With r2SCAN ΔSCF on r2SCAN+rVV10 geometries, we obtain for a Hf atom (in Cl3Hf; bonded to 3 Cl, and to 3 O of the surface) of the adsorbed product of the step O-H* + HfCl4 → O-HfCl3* + HCl on hexagonal La2O3(0001) hydroxylated to 10.0 OH groups/nm² (areal coverage of 0.83 per square nanometer) (remark: not checked against measurements; one of several forms of this termination; the surface is metastable, as it has a lower form; the product may have lower forms; less sure for a transition metal in a compound) an initial-state part of the Hf 4f7/2 shift (relative to Hf bonded to 4 Cl in gaseous HfCl4) of -2.91 eV.
Calculations on the second intermediate in the aqueous cleavage of the Si-O bond of Si(OPO(OH)2)(OSiH3)2-OSiH3 (a cluster model of SiO2) by HF2⁻ (3 further explicit waters, etchant at 1 mol/L, associative path; at this point: adduct) with ωB97M-V/SMD//B3LYP-D4 yield a Si-O Wiberg bond order (bond to the leaving group) of 0.36, an intrinsic atomic orbital charge on the central Si of 1.93 e, an intrinsic atomic orbital charge on the leaving O of -0.86 e and a Si-F Wiberg bond order (new bond) of 0.53.
With LAK on r2SCAN geometries, we obtain for an O atom (bonded to 1 In and 2 Ga; 3.85 Å from the defect) at interstitial H (charge -1; as H on metal; nearest metals In at 1.7 Å, Zn at 3.0 Å, Ga at 3.2 Å, Zn at 3.4 Å and Zn at 3.5 Å) in amorphous phase of InGaZnO4 (270 K/ps quench) (remark: such values missed their lab check; a learned potential made the glass; usually not the lowest form at this charge) a quadrupole coupling C_Q of ¹⁷O of 4.94 MHz.
Calculations on the reaction O-H* + Si3H8 → O-SiH(SiH3)2* + H2 on methylated a-SiO2 representing SiOCH, with surface densities of 2.8 nm⁻² for Si-CH3 and 1.4 nm⁻² for OH (1.45 nm² surface unit cell, gas-phase pressure of 10 Pa) with transition-state theory on rev-vdW-DF2//r2SCAN+rVV10 (remark: this method missed its lab check on sticking probabilities; one patch of a glass that a learned potential made; the slab may have a lower form) yield a Arrhenius activation energy of the reaction from the adsorbed state (250 °C) of 1.46 eV, a log10 of the rate constant of the reaction from the adsorbed state in s⁻¹ (250 °C) of -2.0, a log10 of the reverse rate constant in s⁻¹ (250 °C) of -9.7 and a log10 of the reaction probability per collision (250 °C) of -15.1.
Calculations on the gas-phase reaction CoCp(CO) + Si(OH)(OSiH3)3 → CoH(OSi(OSiH3)3)Cp(CO) (second reactant: a molecular model of a lone silanol; surface modeled: silica) with r2SCAN-D4//ωB97X-D3(BJ) (remark: not checked against measurements) yield an activation enthalpy at 298 K (from separated reactants, triplet path) of 82.2 kJ/mol.
With RPBE//rev-vdW-DF2, we obtain for the reaction Al(CH3)2* + MoCl5* → Al(CH3)2Cl* + MoCl4* on Mo(110) (remark: this method puts whole depositions too far uphill) a reaction energy (each species adsorbed separately) of -0.82 eV.
With optB88-vdW//r2SCAN+rVV10, we obtain for the reaction AsH3 → AsH2* + H* on bare Si(100), with buckled dimers (p(2×2)) (1.18 nm² cell) (remark: r2SCAN+rVV10 missed its lab check on barriers; a lower path may exist) an activation barrier (from the adsorbed state) of 0.27 eV and a transition-state energy (relative to the separated reactants) of -0.60 eV.
Calculations on the Σ5 (210)[001] symmetric tilt grain boundary in β-Sn with PBEsol (remark: the same calculation in r2SCAN missed its lab check; sensitive to the k-points) yield a grain boundary energy of 0.176 J/m².
With ωB97X-D3(BJ), we obtain for gaseous BH(NHMe)2⁺ (doublet, cation of: bis(methylamino)borane) a zero-point energy of 3.340 eV.
With r2SCAN ΔSCF on r2SCAN+rVV10 geometries, we obtain for a surface Zr atom (bonded to 8 O; 1.9 Å below the adsorbate-free surface's top heavy atom) beside reacted B2H6 (rearranged) on monoclinic ZrO2(-111) hydroxylated to 4.5 bridged OH groups/nm² (areal coverage of 0.75 per square nanometer) (remark: its lab check passed, but had no case like this; other products may be lower; less sure for a transition metal in a compound) a core-level Zr 3d5/2 binding-energy shift (relative to the substrate's own line) of 0.23 eV, an initial-state part of the Zr 3d5/2 shift (relative to the substrate's own line) of 0.18 eV and a final-state (screening) part of the Zr 3d5/2 shift (relative to the substrate's own line) of 0.05 eV.
Calculations on a Ga atom (bonded to 5 O at 1.81 to 2.03 Å) in amorphous-phase Ga2O3 (quenched structure 1, no defects) with LAK on r2SCAN geometries (remark: such values missed their lab check; a learned potential made the glass; the sign means little, as η is near 1) yield a quadrupole coupling C_Q of ⁷¹Ga of -10.5 MHz.
Calculations on the gas-phase reaction GaHMe2 → GaMe2 + H with ωB97M(2)//PBE0-D3(BJ) (remark: not checked against measurements) yield a bond dissociation enthalpy at 298 K of 339.1 kJ/mol.
Calculations on substitutional As on the Ga site (As_Ga) in gallium nitride (GaN) (net charge +2 e) with PBEsol yield a distance from As to N (the 4 nearest N) of 1.85 Å and a stretching force constant between As and N (the 4 nearest N) of 12.2 eV/Å².
With rev-vdW-DF2//r2SCAN+rVV10, we obtain for the reaction PH2(tBu) → C4H10P* + H* (by P-H scission, with the H going to the surface's N, opening one of the surface's Si-N bonds; PH2(tBu) = (tert-butyl)phosphine) on non-crystalline Si3N4 with 4.3 surface NH2 and 4.3 surface NH per square nanometer (A = 1.16 nm² per cell) (remark: r2SCAN+rVV10 missed its lab check on barriers; its edge-sharing tetrahedra may be unusually reactive; one patch of a glass that a learned potential made; the slab has a lower form) an activation barrier (from the adsorbed state) of 1.63 eV and a transition-state energy (relative to the separated reactants) of 1.15 eV.
With PBEsol (partly with r2SCAN force constants) + T-matrix and Boltzmann transport, we obtain for substitutional Mo on the C site (Mo_C) in 4H-silicon carbide (space group P6_3mc) (4H polytype, C(h) site, neutral, Mo relaxed off-site into an interstitial-vacancy-like configuration, defect concentration 1×10²⁰ cm⁻³, directionally averaged) (remark: the same calculation in r2SCAN missed its lab check; from a small supercell, whose images affect the defect strongly) a lattice thermal conductivity at 300 K (free paths limited by boundaries to 20 nm) of 20.1 W/(m K), a lattice thermal conductivity at 300 K (free paths limited by boundaries to 100 nm) of 35.8 W/(m K) and a lattice thermal conductivity at 300 K (free paths limited by boundaries to 1000 nm) of 57.3 W/(m K).
With HSE06 on r2SCAN geometries, we obtain for C_As at the As core of the perfect 60° dislocation in gallium arsenide (GaAs) (space group F-43m) (Burgers vector 1/2⟨110⟩, line along ⟨110⟩, glide plane (111), core structure: glide set, with a 5/7 ring and a single period, one defect per 16.0 Å of line) (remark: the same calculation in r2SCAN missed its lab check in Si; includes the potential of a charged line, which depends on the cell) a binding energy to the dislocation (positive if they attract, Fermi level 0.17 eV above the valence band) of 1.50 eV and a binding energy to the dislocation (positive if they attract, Fermi level 1.08 eV above the valence band) of 0.58 eV.
With optB88-vdW//rev-vdW-DF2, we obtain for C adlayer on the Co(0001) surface (in-plane cell area 0.85 nm²) (remark: not checked against measurements; the surface itself rearranges; may be far too high, as forms that rebuild the surface were set aside) a mean formation energy per adsorbate (11.8 per nm², against CH4(g) and H2(g)) of 1.70 eV and a mean formation energy per adsorbate (14.1 per nm², against CH4(g) and H2(g)) of 1.72 eV.
With r2SCAN + harmonic transition-state theory, we obtain for interstitial F (F_i) diffusion in rhodium (Rh) (space group Fm-3m) (at 1 bar F2, assuming a dilute solution and no compound formation) (remark: not checked against measurements) a log10 of the permeability in atoms/(m s) (100 °C) of -28.4, a log10 of the permeability in atoms/(m s) (400 °C) of -7.8 and a log10 of the permeability in atoms/(m s) (800 °C) of 1.7.
With DD-r2SCAN, we obtain for substitutional Ir on the Hf site (Ir_Hf) in monoclinic hafnium oxide (space group P2_1/c) (total spin moment of 0 μB in the -1 charge state and 1 μB in the -2 charge state) (remark: a lower electronic state was found; one charge is never the lowest (negative U); such values missed their lab check) a relaxation energy (charge -1, from the geometry of charge -2) of 3.31 eV and a relaxation energy (charge -2, from the geometry of charge -1) of 1.72 eV.
With one-shot HSE06 on r2SCAN+rVV10 orbitals and geometries, we obtain for an antipolar Pbca Hf0.5Zr0.5O2 (001) slab in vacuum (6 cation layers) (indices based on a 10.0 × 5.2 × 5.1 Å unit cell, layered Hf/Zr ordering, 2 adsorbed H2O per face, 53 Å² surface cell) (remark: not checked against measurements; sensitive to the arrangement of H; the k-mesh can miss a band edge) an electron affinity (from the bulk band edge, mean of both faces) of 1.45 eV.
With LDA on r2SCAN geometries, we obtain for the intrinsic stacking fault on (111) in AlSb (space group F-43m) (with 10×10²⁰ free electrons per cm³) (remark: not checked against measurements) a fault energy of 16.1 mJ/m².
Calculations on the gas-phase dissociative electron attachment e⁻ + InF2(OH) → InF2⁻ + OH with r2SCAN-D4//ωB97X-D3(BJ) (remark: not checked against measurements) yield a thermochemical threshold energy at 0 K of 0.21 eV.
Calculations on the gas-phase oxidative addition MoCp(CO)(NO) + SiH4 → MoH(SiH3)Cp(CO)(NO) with ωB97X-V yield a Hirshfeld charge on the Mo in the first reactant of 0.43 e.
Calculations on a Ga atom (bonded to 5 O; 2.93 Å from the defect) at interstitial H (charge +1; as a hydroxyl; nearest metals In at 2.4 Å, In at 2.6 Å, In at 2.7 Å, In at 2.7 Å and Ga at 2.9 Å) in amorphous indium-gallium oxide (2:1 In:Ga) with r2SCAN (remark: such values missed their lab check; a learned potential made the glass) yield a quadrupole coupling C_Q of ⁷¹Ga of 12.1 MHz and a field-gradient asymmetry η of 0.56.
Calculations on substitutional C on the O site (C_O) in α-alumina (space group R-3c) (charge +3, spin 1/2, about C1 symmetry, nucleus: O with 4 Al at 1.85 to 2.00 Å, 2.51 Å from the atom with the most spin) with r2SCAN on HSE06 geometries (remark: in a test radical the isotropic part was over 25% off the all-electron value) yield an isotropic ¹⁷O hyperfine coupling a of -19.7 MHz and an axial ¹⁷O hyperfine coupling b (A∥ = a + 2b) of -7.03 MHz.
With r2SCAN + a Boltzmann size-effect model, we obtain for C15 Al2Sc (space group Fd-3m) ((111) top surface, current in that plane and perpendicular to [10-1], single crystal with fully diffuse surfaces) (remark: not checked against measurements; its bulk resistivity comes from a calculation that missed its lab check) a thin-film resistivity at 295 K (5 nm thick) of 28.9 μΩ cm, a thin-film resistivity at 295 K (10 nm thick) of 22.5 μΩ cm and a thin-film resistivity at 295 K (20 nm thick) of 19.1 μΩ cm.
Calculations on a surface W atom (bonded to 10 W, and to Al of the adsorbate; level with the adsorbate-free surface's top heavy atom; one of 2 alike) beside reacted AlMe2(OiPr) (split into C4H10AlO (on W) and CH3 (on W)) on clean W(110) surface (areal coverage of 0.88 per square nanometer) with r2SCAN on r2SCAN+rVV10 geometries (remark: other products may be lower) yield a Bader charge of W (ground state) of -0.37 e, a Bader charge of W (with the core hole, counting its charge) of -1.01 e and a range of the initial-state W 4f7/2 shifts over the like atoms (highest less lowest) of 0.08 eV.
With rev-vdW-DF2, we obtain for a heterobilayer with BN on top of polar CuInP2Se6 ((√7×√7)R19° on (1×1), polar layer strained to fit, with BN on its Cu-bearing face and its dipole pointing toward that face) (remark: not checked against measurements) a valence band offset (BN's edge minus the polar layer's) of -0.382 eV and a valence band edge of BN relative to the vacuum below the polar layer of -6.497 eV.
Calculations on a single Ru adatom at the triangular-microfacet B-type step edge of Ru(0001), Si-substituted at every third edge site with transition-state theory on RPBE with PBEsol's prefactor (remark: the same calculation in r2SCAN+rVV10 missed its lab check on barriers; functionals disagree on its spin; the added element's arrangement is assumed) yield a rate per path of descending the step by a hop (25 °C) of 15 s⁻¹, a rate per path of descending the step by a hop (100 °C) of 2600 s⁻¹, a rate per path of descending the step by a hop (250 °C) of 940000 s⁻¹ and a rate per path of descending the step by a hop (400 °C) of 2.4e+07 s⁻¹.
With HSE06, we obtain for amorphous indium zinc oxide (In:Zn = 1:2 in atomic ratio) with interstitial oxygen (avg. over sites) (remark: a learned potential made the glass; not checked against measurements, and a related check on crystals missed) a transition level above valence band (0/-2) of 1.40 eV.
Calculations on the reaction PH2C(CH3)3(g) → PHC(CH3)3* + H* (dissociative adsorption) at the two atoms of one dimer (bare Ge and bare Ge) on otherwise hydrogen-terminated Ge(001) 2x1 surface (A = 2.56 nm² per surface cell) with transition-state theory on rev-vdW-DF2//r2SCAN+rVV10 (remark: r2SCAN+rVV10 missed its lab check on barriers) yield a log10 of the rate constant of crossing the barrier in s⁻¹ (from the adsorbed state, 300 °C) of 6.2, a log10 of the rate constant of crossing the barrier in s⁻¹ (from the adsorbed state, 400 °C) of 7.2 and a log10 of the rate constant of crossing the barrier in s⁻¹ (from the adsorbed state, 500 °C) of 7.9.
With LC-ωPBE-D3(BJ)/SMD//B3LYP-D4, we obtain for the aqueous cleavage of the Si-O bond of Si(OSiH3)F2-OSiH3 (a cluster model of SiO2) by H3PO4 with H3O⁺ (3 further explicit waters, etchant at 1 mol/L, its parts already together, associative path) (remark: this method missed its lab check) a Gibbs energy barrier at 25 °C (largest rise from the reactants or any minimum reached first) of 61.5 kJ/mol and a log10 of the Eyring rate per bond in s⁻¹ (25 °C, 1 mol/L of preassociated etchant) of 2.0.